Calculated properties

niobium subnitride in P3̄1m, Ni_Nb; PBEsol on r²SCAN geometries (remark: not checked against measurements); heat of solution of nickel (references: bulk Ni and bulk Nb): 2.40 eV
NiSi in Pnma, In on Ni's site; optB86b-vdW on r²SCAN geometries (remark: not checked against measurements); heat of solution of indium (references: bulk In and bulk Ni): 3.93 eV
an extra Ag atom in amorphous Cu50Ta50, relaxed from the largest voids, mean over sites; RPBE on r²SCAN geometries (remark: not checked against measurements; a learned potential made the glass); formation energy in the Ag-rich limit (bulk Ag reference): 1.09 eV; solution energy at the saddle point of the lowest-barrier hop, relative to bulk Ag: 2.24 eV
OSG network (SiCOH) of composition Si₃₀C₁₀O₅₅H₃₀ with a third as many CH3 groups as silicon atoms, one N2 molecule, deepest energy well in a single cell, centered 2.51 Å from the closest atom of the undisturbed matrix, with a closest contact of 2.62 Å between N and H; r²SCAN on r²SCAN+rVV10 geometries (remark: not checked against measurements; the glass is a bond-switching model; a structure isn't fully relaxed); solution energy E_sol (gas-phase reference, negative = bound): -0.04 eV